Relaxed structures from a DFT study of these cases:
- tetrakis(dimethylamido)zirconium adsorbed on a full inhibitor layer of butanethiol (bound by BuSH → C4H9S* + ½ H2; 6.1 per nm²) on bare W(110)
- the reaction Zr(NMe2)4 → C8H23N4Zr* + H* (by C-H scission; Zr(NMe2)4 = tetrakis(dimethylamido)zirconium) at a full inhibitor layer of butanethiol (bound by BuSH → C4H9S* + ½ H2; 6.1 per nm²) on bare W(110)
- the reaction [C4H9S]* + Zr(NMe2)4 → NMe2* + [C4H9S]Zr(NMe2)3 (Zr(NMe2)4 = tetrakis(dimethylamido)zirconium) at a full inhibitor layer of butanethiol (bound by BuSH → C4H9S* + ½ H2; 6.1 per nm²) on bare W(110)
- the reaction Zr(NMe2)4 → Zr(NMe2)3* + NMe2* (Zr(NMe2)4 = tetrakis(dimethylamido)zirconium) at a full inhibitor layer of butanethiol (bound by BuSH → C4H9S* + ½ H2; 6.1 per nm²) on bare W(110)
- tetrakis(dimethylamido)zirconium adsorbed on a full inhibitor layer of butanethiol (bound by BuSH → C4H9S* + ½ H2; 6.1 per nm²), less one molecule per cell, on bare W(110)
- the reaction Zr(NMe2)4 → C8H23N4Zr* + H* (by C-H scission; Zr(NMe2)4 = tetrakis(dimethylamido)zirconium) at a full inhibitor layer of butanethiol (bound by BuSH → C4H9S* + ½ H2; 6.1 per nm²), less one molecule per cell, on bare W(110)
- the reaction [C4H9S]* + Zr(NMe2)4 → NMe2* + [C4H9S]Zr(NMe2)3 (Zr(NMe2)4 = tetrakis(dimethylamido)zirconium) at a full inhibitor layer of butanethiol (bound by BuSH → C4H9S* + ½ H2; 6.1 per nm²), less one molecule per cell, on bare W(110)
- the reaction Zr(NMe2)4 → Zr(NMe2)3* + NMe2* (Zr(NMe2)4 = tetrakis(dimethylamido)zirconium) at a full inhibitor layer of butanethiol (bound by BuSH → C4H9S* + ½ H2; 6.1 per nm²), less one molecule per cell, on bare W(110)

They can include metastable forms and reference structures, such as a clean host or a free molecule. Learned potentials proposed many of the starting structures, and made any amorphous part.

A slab (C44H105N4S9W84Zr), relaxed in r2SCAN+rVV10 with the first 42 atoms held:
247
Lattice="12.9382 0 0 -5.9863 11.47 0 0 0 35" pbc="T T F"
W 3.862 0.273 6
W 11.586 0.819 6
W 6.373 1.365 6
W 1.159 1.912 6
W 8.883 2.458 6
W 3.669 3.004 6
W -1.545 3.55 6
W 6.179 4.096 6
W 0.965 4.643 6
W 8.69 5.189 6
W 3.476 5.735 6
W -1.738 6.281 6
W 5.986 6.827 6
W 0.772 7.374 6
W 8.497 7.92 6
W 3.283 8.466 6
W -1.931 9.012 6
W 5.793 9.558 6
W 0.579 10.104 6
W -4.635 10.651 6
W 3.09 11.197 6
W 0 0 8.235
W 7.724 0.546 8.235
W 2.51 1.092 8.235
W 10.235 1.639 8.235
W 5.021 2.185 8.235
W -0.193 2.731 8.235
W 7.531 3.277 8.235
W 2.317 3.823 8.235
W 10.042 4.37 8.235
W 4.828 4.916 8.235
W -0.386 5.462 8.235
W 7.338 6.008 8.235
W 2.124 6.554 8.235
W -3.09 7.101 8.235
W 4.635 7.647 8.235
W -0.579 8.193 8.235
W 7.145 8.739 8.235
W 1.931 9.285 8.235
W -3.283 9.832 8.235
W 4.441 10.378 8.235
W -0.772 10.924 8.235
W 3.858 0.275 10.45
W 8.878 2.466 10.449
W 3.684 2.997 10.444
W -4.623 10.651 10.447
W 11.589 0.819 10.484
W 6.383 1.353 10.452
W 1.164 1.912 10.494
W -1.545 3.557 10.499
W 6.17 4.103 10.458
W 0.971 4.639 10.492
W 8.692 5.186 10.458
W 3.471 5.739 10.504
W -1.75 6.288 10.453
W 5.988 6.83 10.478
W 0.752 7.362 10.483
W 8.489 7.92 10.455
W 3.276 8.449 10.474
W -1.925 9.011 10.453
W 5.793 9.562 10.494
W 0.578 10.098 10.465
W 3.103 11.205 10.489
W 7.714 0.552 12.617
W 2.517 1.098 12.624
W 5.019 2.166 12.637
W -0.205 2.709 12.612
W 7.523 3.266 12.629
W 10.038 4.369 12.623
W 4.851 4.897 12.627
W -3.097 7.097 12.626
W -0.592 8.205 12.633
W 7.16 8.746 12.612
W -3.278 9.822 12.633
W 4.391 10.289 12.63
W -0.788 10.925 12.644
W 2.348 3.783 12.736
W 7.339 5.995 12.659
W 2.118 6.603 12.677
W 1.887 9.289 12.667
W 10.198 1.634 12.769
W -0.43 5.479 12.778
W 4.636 7.611 12.799
W -5.964 11.434 12.761
S 11.241 0.225 14.439
S 9.056 3.056 14.52
S 0.667 4.102 14.45
S -1.557 6.888 14.524
S 6.586 7.365 14.534
S 0.799 10.64 14.486
S -4.139 11.102 14.521
S 4.245 3.428 14.557
S 3.339 6.782 14.751
H 3.708 0.551 15.749
H 6.877 1.252 15.713
H 9.146 5.147 15.731
H 2.488 8.871 15.706
H 6.251 3.958 15.774
H 8.484 8.143 15.801
H -1.383 8.941 15.786
C 7.274 0.258 15.939
H 8.367 0.305 15.923
C 9.584 4.167 15.942
H 10.673 4.255 15.882
H 0.095 7.968 15.934
C 2.64 0.505 15.984
H 2.247 1.525 15.988
C 5.196 4.122 16.014
H 4.994 5.195 16.02
C -0.998 7.936 15.982
C 3.218 8.124 16.025
C 7.409 8.159 16.007
H 4.204 8.6 16.027
H 7.077 9.2 16.017
C 11.634 0.81 16.161
H -0.218 0.918 16.16
H 11.186 1.803 16.208
C 1.045 4.673 16.184
H 2.132 4.765 16.198
H 0.616 5.674 16.228
H 0.948 2.782 17.213
H 8.02 3.497 17.244
H -0.556 3.684 17.238
H 7.391 6.38 17.207
H -2.612 7.307 17.244
H -3.215 10.215 17.206
H 5.617 10.394 17.202
H -0.348 11.135 17.193
C 0.748 11.156 17.233
H 4.083 11.239 17.212
H 5.067 2.4 17.298
H 3.659 3.437 17.349
C 4.755 3.452 17.3
C 9.113 3.579 17.256
C 0.533 3.792 17.302
H 5.933 7.34 17.332
C -1.517 7.351 17.28
C 7.027 7.414 17.27
H 1.064 10.11 17.329
C -3.644 11.223 17.267
C 5.165 11.389 17.285
H 9.483 2.551 17.359
H -1.181 6.312 17.376
H 1.833 7.261 17.438
C 2.899 7.514 17.382
H -4.727 11.079 17.368
H 3.436 6.562 17.486
H 3.957 0.581 18.427
H 6.842 1.505 18.385
H -2.29 4.513 18.437
H 9.155 5.415 18.382
H -1.433 9.175 18.421
H 2.791 9.391 18.44
C 2.87 0.469 18.507
C 7.194 0.47 18.46
H 8.289 0.532 18.455
H 2.472 1.49 18.529
C 5.297 4.16 18.539
H 6.388 4.224 18.476
C 9.559 4.399 18.461
H 4.943 5.198 18.537
C -1.069 8.145 18.504
C 7.558 8.077 18.536
H 0.024 8.218 18.505
H 8.648 8.173 18.47
C 3.279 8.416 18.548
H 4.355 8.619 18.499
C 11.506 0.546 18.635
H 7.176 9.104 18.593
H -0.343 0.663 18.695
H 11.102 1.565 18.666
C 0.917 4.391 18.656
H 2.008 4.489 18.705
H 0.527 5.414 18.716
H 0.814 2.563 19.83
H -0.676 3.504 19.837
C 4.893 3.481 19.842
C 0.415 3.581 19.844
C 9.143 3.767 19.781
H 7.562 6.291 19.771
C 7.174 7.313 19.795
C -1.541 7.53 19.817
H -3.066 10.204 19.816
H 3.93 11.134 19.827
C -3.471 11.22 19.803
C 5.019 11.232 19.841
H -0.353 11.26 19.813
C 0.738 11.321 19.771
H 5.269 2.455 19.886
H 9.559 2.76 19.874
H 3.804 3.433 19.938
H 8.056 3.673 19.856
H -1.15 6.516 19.939
H 6.086 7.244 19.888
H -2.631 7.465 19.856
C 2.932 7.81 19.9
H 5.437 10.222 19.865
H 1.126 10.304 19.886
H -4.555 11.138 19.923
H 3.42 6.838 20.03
H 1.854 7.649 19.998
H 7.06 0.436 20.631
H 9.487 4.349 20.639
H 2.908 0.278 20.675
H 5.282 4.017 20.71
H 7.557 7.796 20.697
H -1.21 8.121 20.674
H 3.251 8.454 20.723
H 11.278 0.254 20.777
H 0.71 4.041 20.79
H 8.477 2.107 21.845
H 6.979 9.995 21.785
H 11.037 2.395 21.854
H 5.359 8.077 21.946
H 2.451 10.233 22.276
H 1.645 8.761 22.826
C 8.573 1.949 22.929
C 10.958 2.224 22.938
C 6.811 10.135 22.864
H 0.812 10.329 22.922
C 5.26 8.321 23.013
C 1.784 9.829 23.055
H 6.981 11.195 23.081
H 7.752 1.301 23.247
N 9.848 1.367 23.287
H 11.907 1.789 23.271
H 4.257 8.025 23.332
N 5.485 9.727 23.269
H 8.428 2.929 23.409
H 10.872 3.213 23.416
H 7.592 9.564 23.392
H 5.984 7.69 23.554
Zr 4.14 11.002 24.194
N 2.342 10.045 24.373
H 1.342 8.454 25.338
C 1.507 9.538 25.432
H 0.515 10.015 25.432
N 4.892 11.373 26.075
H 10.152 1.866 26.228
H 5.817 9.494 26.231
H 1.972 9.727 26.4
C 10.74 1.147 26.803
C 5.703 10.419 26.802
H 11.718 1.605 27.018
H 6.711 10.812 27.008
H 10.237 0.996 27.769
H 5.252 10.162 27.772

A slab (C44H105N4S9W84Zr), relaxed in r2SCAN+rVV10 with the first 42 atoms held:
247
Lattice="12.9382 0 0 -5.9863 11.47 0 0 0 35" pbc="T T F"
W 3.862 0.273 6
W 11.586 0.819 6
W 6.373 1.365 6
W 1.159 1.912 6
W 8.883 2.458 6
W 3.669 3.004 6
W -1.545 3.55 6
W 6.179 4.096 6
W 0.965 4.643 6
W 8.69 5.189 6
W 3.476 5.735 6
W -1.738 6.281 6
W 5.986 6.827 6
W 0.772 7.374 6
W 8.497 7.92 6
W 3.283 8.466 6
W -1.931 9.012 6
W 5.793 9.558 6
W 0.579 10.104 6
W -4.635 10.651 6
W 3.09 11.197 6
W 0 0 8.235
W 7.724 0.546 8.235
W 2.51 1.092 8.235
W 10.235 1.639 8.235
W 5.021 2.185 8.235
W -0.193 2.731 8.235
W 7.531 3.277 8.235
W 2.317 3.823 8.235
W 10.042 4.37 8.235
W 4.828 4.916 8.235
W -0.386 5.462 8.235
W 7.338 6.008 8.235
W 2.124 6.554 8.235
W -3.09 7.101 8.235
W 4.635 7.647 8.235
W -0.579 8.193 8.235
W 7.145 8.739 8.235
W 1.931 9.285 8.235
W -3.283 9.832 8.235
W 4.441 10.378 8.235
W -0.772 10.924 8.235
W 3.857 0.275 10.45
W 8.879 2.467 10.449
W 3.684 2.997 10.443
W -4.625 10.651 10.446
W 11.588 0.819 10.484
W 6.382 1.354 10.452
W 1.165 1.911 10.494
W -1.545 3.559 10.499
W 6.171 4.102 10.458
W 0.972 4.638 10.492
W 8.692 5.186 10.458
W 3.472 5.739 10.504
W -1.75 6.287 10.452
W 5.988 6.83 10.477
W 0.75 7.361 10.483
W 8.489 7.92 10.456
W 3.275 8.448 10.473
W -1.926 9.011 10.453
W 5.793 9.561 10.495
W 0.577 10.097 10.464
W 3.102 11.205 10.489
W 7.715 0.552 12.615
W 2.516 1.099 12.623
W 5.019 2.167 12.638
W -0.204 2.708 12.609
W 7.525 3.266 12.629
W 10.04 4.369 12.627
W 4.852 4.898 12.625
W -3.098 7.097 12.625
W -0.593 8.204 12.635
W 7.157 8.743 12.615
W -3.279 9.821 12.632
W 4.387 10.284 12.626
W -0.79 10.926 12.641
W 2.349 3.781 12.739
W 7.339 5.994 12.659
W 2.118 6.605 12.675
W 1.884 9.288 12.664
W 10.2 1.637 12.766
W -0.428 5.48 12.777
W 4.633 7.609 12.805
W -5.964 11.434 12.759
S 11.234 0.218 14.425
S 0.665 4.102 14.445
S 9.056 3.065 14.526
S -1.564 6.874 14.527
S 6.58 7.355 14.538
S 0.792 10.633 14.48
S -4.146 11.097 14.52
S 4.243 3.433 14.557
S 3.324 6.791 14.759
H 3.696 0.578 15.73
H 6.945 1.271 15.666
H 2.421 8.859 15.706
H 6.247 4.006 15.76
H 9.075 5.132 15.773
H 8.486 8.085 15.817
H -1.384 8.928 15.787
H 8.378 0.25 15.928
C 7.285 0.261 15.917
H 10.627 4.285 15.923
H 0.093 7.952 15.931
C 2.631 0.519 15.97
H 2.223 1.534 15.971
C 5.19 4.142 16.009
C 9.541 4.162 15.974
H 4.96 5.21 16.024
C -1 7.922 15.981
C 3.178 8.139 16.024
C 7.41 8.157 16.003
H 4.147 8.648 16.014
H 7.128 9.213 15.977
C 11.63 0.799 16.144
H -0.226 0.937 16.13
H 11.155 1.779 16.205
C 1.038 4.659 16.189
H 2.127 4.733 16.215
H 0.623 5.666 16.233
H 0.886 2.753 17.176
H 7.99 3.414 17.249
H -0.595 3.69 17.207
H -3.187 10.242 17.207
H 5.675 10.372 17.162
C 0.699 11.211 17.207
H 4.12 11.179 17.207
H -0.395 11.277 17.153
H 5.115 2.408 17.279
C 4.777 3.451 17.294
C 9.078 3.542 17.278
C 0.495 3.77 17.285
H 7.268 6.415 17.251
H -2.61 7.3 17.255
C -1.514 7.339 17.283
H 5.877 7.474 17.342
C 6.973 7.472 17.283
H 0.928 10.144 17.31
C -3.639 11.241 17.258
C 5.2 11.354 17.264
H 9.491 2.531 17.376
H 3.682 3.409 17.352
H -1.182 6.299 17.381
H 1.844 7.197 17.435
C 2.886 7.537 17.39
H -4.719 11.073 17.355
H 3.497 6.636 17.531
C 7.194 0.492 18.434
H 8.291 0.479 18.432
H 3.933 0.662 18.409
H 6.913 1.548 18.36
H 9.019 5.365 18.425
H -1.407 9.169 18.415
H 2.593 9.427 18.381
C 2.853 0.509 18.494
H 2.416 1.514 18.515
C 5.311 4.159 18.536
H 6.399 4.264 18.458
C 9.471 4.369 18.499
H 10.554 4.537 18.488
C -1.054 8.135 18.502
C 7.546 8.138 18.528
H 8.641 8.134 18.474
H 0.04 8.195 18.497
C 3.161 8.504 18.535
H 4.216 8.797 18.5
H 7.257 9.195 18.535
C 11.551 0.513 18.609
H -0.303 0.668 18.643
H 4.919 5.183 18.56
H 11.111 1.516 18.655
C 0.874 4.317 18.663
H 1.967 4.388 18.733
H 0.507 5.346 18.755
C 0.696 11.368 19.738
H 5.358 2.423 19.841
H 0.722 2.451 19.763
H -0.758 3.407 19.768
C 4.952 3.438 19.828
C 0.333 3.471 19.808
C 9.07 3.711 19.814
H 7.38 6.419 19.847
C -1.527 7.531 19.819
C 7.086 7.472 19.817
H -3.008 10.252 19.806
H 1.022 10.33 19.843
H 4.039 11.026 19.82
C 5.121 11.181 19.824
C -3.452 11.251 19.794
H -0.398 11.369 19.778
H 9.541 2.729 19.922
H 3.867 3.356 19.945
H 7.989 3.559 19.87
H -1.155 6.509 19.939
H -2.618 7.486 19.867
H 5.995 7.508 19.906
C 2.839 7.916 19.901
H 5.592 10.195 19.851
H -4.532 11.128 19.923
H 1.793 7.597 19.967
H 3.454 7.033 20.098
H 7.047 0.452 20.607
H 2.913 0.327 20.661
H 5.341 3.964 20.703
H 9.367 4.319 20.672
H 7.508 7.964 20.697
H -1.177 8.115 20.674
H 3.011 8.633 20.708
H 11.367 0.23 20.75
H 0.607 3.888 20.777
H 2.566 5.169 21.181
H 0.693 9.607 21.977
H 2.935 10.762 21.966
H 0.277 5.879 22.085
C 2.892 5.104 22.232
H 4.72 7.827 22.203
H 3.959 5.341 22.258
H 2.781 4.049 22.535
H 6.098 6.822 22.664
H 6.155 8.581 22.902
C 5.502 7.697 22.967
C 2.991 10.564 23.048
C 0.733 5.695 23.071
N 2.147 5.993 23.088
C 0.838 9.505 23.063
H 0.536 4.642 23.329
H 4.044 10.443 23.312
H 0.279 8.619 23.384
N 2.236 9.391 23.421
H 0.366 10.377 23.541
H 2.618 11.466 23.558
H 0.196 6.308 23.803
Zr 2.874 7.593 24.194
N 4.918 7.541 24.282
H 6.539 6.495 25.143
C 5.908 7.379 25.318
H 6.579 8.248 25.377
H 2.639 5.442 26.103
N 2.039 7.459 26.067
H 5.423 7.262 26.288
H 1.254 9.381 26.31
C 2.094 6.166 26.72
C 1.291 8.426 26.836
H 1.089 5.752 26.898
H 0.256 8.093 27.015
H 2.603 6.22 27.693
H 1.746 8.6 27.823

A slab (C40H96N4S8W84Zr), relaxed in r2SCAN+rVV10 with the first 42 atoms held:
233
Lattice="12.9382 0 0 -5.9863 11.47 0 0 0 35" pbc="T T F"
W 3.862 0.273 6
W 11.586 0.819 6
W 6.373 1.365 6
W 1.159 1.912 6
W 8.883 2.458 6
W 3.669 3.004 6
W -1.545 3.55 6
W 6.179 4.096 6
W 0.965 4.643 6
W 8.69 5.189 6
W 3.476 5.735 6
W -1.738 6.281 6
W 5.986 6.827 6
W 0.772 7.374 6
W 8.497 7.92 6
W 3.283 8.466 6
W -1.931 9.012 6
W 5.793 9.558 6
W 0.579 10.104 6
W -4.635 10.651 6
W 3.09 11.197 6
W 0 0 8.235
W 7.724 0.546 8.235
W 2.51 1.092 8.235
W 10.235 1.639 8.235
W 5.021 2.185 8.235
W -0.193 2.731 8.235
W 7.531 3.277 8.235
W 2.317 3.823 8.235
W 10.042 4.37 8.235
W 4.828 4.916 8.235
W -0.386 5.462 8.235
W 7.338 6.008 8.235
W 2.124 6.554 8.235
W -3.09 7.101 8.235
W 4.635 7.647 8.235
W -0.579 8.193 8.235
W 7.145 8.739 8.235
W 1.931 9.285 8.235
W -3.283 9.832 8.235
W 4.441 10.378 8.235
W -0.772 10.924 8.235
W 3.857 0.274 10.453
W 11.585 0.816 10.486
W 6.377 1.356 10.458
W 1.166 1.913 10.492
W 8.883 2.464 10.465
W 3.683 3.001 10.452
W -1.547 3.557 10.492
W 6.17 4.102 10.458
W 0.958 4.63 10.48
W 8.693 5.184 10.454
W 3.465 5.728 10.496
W -1.747 6.292 10.452
W 5.982 6.825 10.466
W 0.771 7.361 10.496
W 8.486 7.92 10.458
W 3.279 8.46 10.455
W -1.923 9.007 10.459
W 5.8 9.567 10.487
W 0.58 10.099 10.465
W -4.629 10.653 10.465
W 3.095 11.206 10.487
W 7.712 0.552 12.619
W 2.514 1.082 12.623
W 5.018 2.168 12.638
W -0.224 2.68 12.611
W 7.511 3.269 12.641
W 10.03 4.366 12.623
W 4.827 4.928 12.646
W 7.336 5.994 12.646
W 2.164 6.62 12.619
W -3.104 7.09 12.637
W -0.568 8.198 12.647
W 7.157 8.731 12.618
W -3.281 9.811 12.643
W 4.417 10.336 12.628
W -0.784 10.916 12.645
W 4.631 7.625 12.687
W 1.915 9.272 12.686
W 10.208 1.626 12.775
W 2.346 3.798 12.761
W -0.421 5.474 12.76
W 6.955 11.44 12.776
S 0.609 4.053 14.402
S 11.182 0.144 14.522
S 9.048 3.116 14.539
S 4.12 3.447 14.518
S -1.554 6.887 14.514
S 6.379 7.265 14.491
S 0.783 10.651 14.487
S -4.119 11.114 14.544
H 6.604 1.238 15.718
H 8.285 8.084 15.702
H 3.145 9.878 15.744
H 3.783 0.446 15.773
H 5.875 4.524 15.778
H 8.872 5.187 15.763
H -1.446 8.923 15.802
H 4.613 8.973 15.779
C 7.217 8.122 15.94
H 6.899 9.167 15.927
C 7.125 0.304 15.951
C 2.711 0.492 15.99
H 8.2 0.502 15.956
H 2.402 1.54 15.97
C 9.408 4.259 15.982
C 4.809 4.395 15.985
H 10.48 4.47 15.962
H 4.328 5.376 15.962
C -1.051 7.921 15.997
H 0.041 7.966 15.979
C 0.775 4.31 16.226
C 4.065 9.749 16.323
C 4.853 11.036 16.293
H 1.85 4.357 16.41
H 0.339 5.293 16.417
H 0.52 2.239 16.732
H 10.312 0.404 16.76
H -0.963 3.162 16.752
H 5.843 10.95 16.755
H 2.026 8.115 16.931
C 0.099 3.21 17.017
H 3.488 7.166 17.095
H 5.029 2.654 17.218
H 7.882 3.423 17.235
H 7.223 6.385 17.196
H -2.692 7.248 17.199
C 6.877 7.425 17.241
H -3.32 10.219 17.238
H -0.423 10.964 17.175
C 0.66 11.127 17.234
C 4.55 3.639 17.272
C 8.964 3.603 17.274
C -1.599 7.311 17.27
H 1.107 10.133 17.333
C -3.654 11.264 17.281
H 9.428 2.611 17.361
H 3.477 3.441 17.381
H -1.25 6.276 17.37
H 5.789 7.375 17.362
H -4.748 11.223 17.368
C 2.892 7.948 17.576
C 3.706 9.232 17.714
H 8.582 8.156 18.329
H 4.612 9.048 18.304
H 3.136 9.989 18.267
H 3.994 0.571 18.409
H 6.478 1.46 18.398
H 6.126 4.553 18.414
H 8.914 5.444 18.388
H -1.582 9.119 18.432
C 2.908 0.474 18.52
C 6.976 0.487 18.47
H 8.051 0.706 18.482
C 0.25 3.418 18.52
C 5.046 4.395 18.501
C 9.314 4.431 18.505
H 4.598 5.395 18.512
H 2.537 7.564 18.534
C -1.205 8.094 18.518
C 7.494 8.122 18.45
H 7.167 9.169 18.468
H 2.524 1.498 18.578
H 10.402 4.548 18.559
H -0.113 8.182 18.562
H 1.315 3.469 18.776
H -0.172 4.392 18.799
H -0.004 1.335 19.054
H 11.442 2.269 19.086
C -0.427 2.31 19.311
H -0.462 10.971 19.748
H 5.147 2.665 19.811
C 4.723 3.673 19.802
H 7.708 3.73 19.79
C 8.799 3.812 19.798
H 7.385 6.386 19.753
H -2.809 7.322 19.763
C -1.724 7.45 19.797
C 7.135 7.45 19.769
H -3.017 10.176 19.782
C -3.404 11.198 19.808
C 0.593 11.257 19.763
H 9.198 2.805 19.933
H 3.642 3.574 19.936
H -1.285 6.459 19.942
H 1.178 10.344 19.912
H 6.064 7.533 19.97
H 5.81 10.471 20.031
H -4.485 11.131 19.96
H 9.801 0.519 20.057
H 4.015 6.832 20.316
H -0.317 2.449 20.388
H 6.74 0.423 20.635
H 7.665 7.904 20.61
H 3.013 0.226 20.68
H 5.117 4.21 20.667
H 9.084 4.405 20.67
H 2.731 7.963 20.747
H -1.486 8.052 20.675
C 3.313 7.104 21.119
C 5.786 10.525 21.133
C 9.872 0.505 21.158
H 2.607 6.266 21.237
H 6.461 11.343 21.431
H 10.487 1.37 21.45
H 6.204 9.592 21.52
H 8.866 0.655 21.555
N 4.447 10.736 21.637
H -0.282 9.59 22
H 5.637 6.141 22.133
H 0.674 8.101 22.084
N 3.987 7.445 22.352
C 0.383 8.993 22.644
C 4.833 6.387 22.845
Zr 3.571 9.378 22.913
H 4.268 5.46 23.023
N 1.543 9.751 23.046
H 6.551 0.158 23.137
H -0.215 8.665 23.508
H 5.299 6.686 23.785
C 1.172 10.955 23.763
H 8.048 0.042 24.078
H 5.994 11.091 24.246
N 4.497 9.712 24.715
H 0.586 10.735 24.669
C 5.573 10.585 25.117
H 3.074 8.374 25.498
H 6.383 10.031 25.614
C 3.895 9.02 25.835
H 5.232 11.356 25.825
H 4.619 8.375 26.356
H 3.478 9.715 26.58

A slab (C40H96N4S8W84Zr), relaxed in r2SCAN+rVV10 with the first 42 atoms held:
233
Lattice="12.9382 0 0 -5.9863 11.47 0 0 0 35" pbc="T T F"
W 3.862 0.273 6
W 11.586 0.819 6
W 6.373 1.365 6
W 1.159 1.912 6
W 8.883 2.458 6
W 3.669 3.004 6
W -1.545 3.55 6
W 6.179 4.096 6
W 0.965 4.643 6
W 8.69 5.189 6
W 3.476 5.735 6
W -1.738 6.281 6
W 5.986 6.827 6
W 0.772 7.374 6
W 8.497 7.92 6
W 3.283 8.466 6
W -1.931 9.012 6
W 5.793 9.558 6
W 0.579 10.104 6
W -4.635 10.651 6
W 3.09 11.197 6
W 0 0 8.235
W 7.724 0.546 8.235
W 2.51 1.092 8.235
W 10.235 1.639 8.235
W 5.021 2.185 8.235
W -0.193 2.731 8.235
W 7.531 3.277 8.235
W 2.317 3.823 8.235
W 10.042 4.37 8.235
W 4.828 4.916 8.235
W -0.386 5.462 8.235
W 7.338 6.008 8.235
W 2.124 6.554 8.235
W -3.09 7.101 8.235
W 4.635 7.647 8.235
W -0.579 8.193 8.235
W 7.145 8.739 8.235
W 1.931 9.285 8.235
W -3.283 9.832 8.235
W 4.441 10.378 8.235
W -0.772 10.924 8.235
W 3.857 0.275 10.454
W 11.584 0.814 10.486
W 6.376 1.357 10.459
W 1.168 1.914 10.49
W 8.883 2.465 10.464
W 3.682 3.003 10.457
W -1.547 3.559 10.49
W 6.171 4.102 10.459
W 0.957 4.628 10.482
W 8.693 5.186 10.455
W 3.465 5.728 10.496
W -1.745 6.292 10.458
W 5.982 6.825 10.465
W 0.771 7.36 10.496
W 8.488 7.919 10.46
W 3.279 8.459 10.452
W -1.922 9.007 10.458
W 5.801 9.566 10.487
W 0.579 10.1 10.464
W -4.629 10.653 10.464
W 3.094 11.207 10.486
W 7.709 0.552 12.616
W 2.512 1.084 12.621
W 5.016 2.171 12.644
W -0.226 2.678 12.604
W 7.511 3.272 12.641
W 10.03 4.366 12.623
W 4.826 4.931 12.646
W 7.338 5.995 12.648
W 2.164 6.62 12.614
W -3.101 7.09 12.644
W -0.567 8.199 12.647
W 7.158 8.729 12.617
W -3.279 9.813 12.642
W 4.412 10.328 12.62
W -0.785 10.918 12.645
W 4.632 7.627 12.69
W 1.915 9.273 12.687
W 10.206 1.631 12.772
W 2.338 3.803 12.772
W -0.417 5.471 12.773
W 6.959 11.442 12.768
S 0.583 4.014 14.412
S 11.177 0.134 14.501
S 9.05 3.128 14.54
S 4.126 3.471 14.523
S -1.53 6.9 14.52
S 6.37 7.26 14.492
S 0.783 10.642 14.485
S -4.106 11.111 14.546
H 3.829 0.471 15.708
H 6.641 1.253 15.682
H 8.277 8.111 15.686
H 5.877 4.558 15.781
H 8.846 5.183 15.789
H -1.259 8.928 15.809
H 3.136 9.864 15.825
C 7.155 0.318 15.924
H 8.231 0.504 15.912
C 7.209 8.159 15.917
H 4.613 8.965 15.877
H 6.896 9.204 15.865
C 2.766 0.491 15.965
H 2.434 1.533 15.968
C 9.392 4.258 15.998
C 4.814 4.413 15.995
H 10.462 4.479 15.989
H 4.319 5.388 15.991
H 0.108 7.814 16.037
C -0.983 7.89 16.018
C 0.63 4.123 16.259
C 4.86 11.063 16.268
C 4.076 9.774 16.379
H 1.69 4.189 16.516
H 0.146 5.071 16.505
H 0.423 2.009 16.591
H -1.091 2.878 16.581
H 10.321 0.44 16.72
H 5.852 10.996 16.727
C -0.051 2.941 16.92
H 5.026 2.637 17.176
H 7.868 3.376 17.221
H -2.726 7.47 17.195
C 6.858 7.514 17.242
H -3.127 10.229 17.227
H -0.389 11.039 17.192
C 0.7 11.17 17.224
H 9.423 2.586 17.342
C 4.578 3.634 17.272
C 8.946 3.572 17.275
H 7.245 6.488 17.263
C -1.637 7.357 17.276
H 5.77 7.428 17.335
H 2.075 8.164 17.341
H 1.121 10.165 17.33
H -4.629 11.12 17.347
C -3.542 11.245 17.261
H 3.503 3.465 17.413
H -1.456 6.279 17.364
H 3.559 7.255 17.56
C 3.787 9.399 17.83
C 2.987 8.106 17.942
H 8.493 8.382 18.344
H 3.239 10.214 18.315
C 7.069 0.538 18.44
H 4.038 0.678 18.393
H 8.153 0.708 18.433
H 6.616 1.532 18.355
C 0.001 3.047 18.443
H 6.222 4.465 18.383
C 7.404 8.3 18.43
H -1.27 9.132 18.444
H 4.729 9.304 18.383
H 7.028 9.329 18.381
C 2.96 0.512 18.492
H 2.509 1.509 18.523
C 5.14 4.339 18.502
C 9.274 4.372 18.531
H 8.824 5.369 18.46
C -1.13 8.049 18.538
H 10.355 4.539 18.57
H 4.727 5.353 18.556
H -0.047 7.895 18.622
H -0.173 0.925 18.846
H 11.224 1.778 18.826
H 1.046 3.126 18.767
H -0.478 3.981 18.759
H 2.7 7.897 18.976
C -0.666 1.86 19.125
H 1.679 5.8 19.631
H 5.212 2.564 19.755
H 7.736 3.518 19.809
C 4.836 3.59 19.793
C 8.817 3.682 19.811
C -1.816 7.546 19.801
C 7.028 7.684 19.77
H -2.882 7.786 19.801
H -2.846 10.257 19.796
C -3.32 11.242 19.789
H -0.407 11.196 19.796
C 0.674 11.352 19.75
H 9.294 2.705 19.923
H -1.733 6.458 19.882
H 7.4 6.658 19.854
H 5.941 7.646 19.886
H 1.151 10.374 19.866
H -4.395 11.088 19.92
H 3.758 3.539 19.969
H -0.632 1.946 20.213
H 3.999 6.498 20.409
H 6.946 0.493 20.611
H 7.434 8.257 20.607
H 3.033 0.324 20.658
H 5.29 4.081 20.657
H 9.063 4.276 20.695
C 1.388 5.861 20.693
H 0.326 6.106 20.734
H -1.362 7.984 20.693
H 4.038 9.574 20.708
H 3.504 11.261 20.705
H 1.525 4.852 21.118
C 3.574 6.532 21.423
N 2.159 6.849 21.404
C 3.826 10.43 21.354
H 4.768 10.738 21.831
H 3.773 5.561 21.901
H 4.141 7.291 21.983
H -1.89 9.754 22.123
N 2.817 10.089 22.326
H -0.407 10.694 22.324
H 8.116 0.595 22.68
Zr 1.793 8.362 22.744
C -1.01 9.899 22.768
H -1.887 7.353 22.881
N -0.24 8.685 22.9
C 2.51 11.185 23.22
C -1.014 7.617 23.498
H -0.41 6.708 23.603
H -1.383 10.256 23.742
H 9.375 0.037 23.8
H 1.734 10.894 23.943
H 1.83 5.664 24.069
H -1.385 7.883 24.499
N 2.466 7.608 24.552
C 2.29 6.214 24.896
H 3.252 5.725 25.119
H 3.292 9.378 25.322
C 3.148 8.331 25.6
H 1.649 6.083 25.782
H 4.143 7.907 25.808
H 2.587 8.311 26.547
